Simulation summary

Mg2LiTlSe4 (space group Cm) was studied in r²SCAN (remark: doubtful), where its mean high-frequency relative permittivity equals 5.833 and its static refractive index n(0) averaged over directions equals 2.415.